r2SCAN ΔSCF on r2SCAN+rVV10 geometries predicts that a surface O atom (bonded to H and Si, and to Mo of the adsorbate; donating an H bond to O; 0.2 Å above the adsorbate-free surface's top heavy atom) beside intact adsorbed MoOCl4 on hydroxylated α-quartz SiO$_2$(0001) (9.7 geminal OH/nm²) (coverage 0.70 × 10¹⁴ cm⁻²) (remark: its lab check passed, but had no case like this) has an O 1s core ionization energy (relative to the vacuum level of the surface with no adsorbate, calibrated using one experimental peak) of 538.68 eV, an O 1s core-level shift with respect to the substrate line of 0.67 eV, an O 1s XPS shift due to initial-state effects, measured from the substrate's own peak of 0.63 eV and a final-state (screening) contribution to the O 1s binding energy shift from the substrate line of 0.04 eV.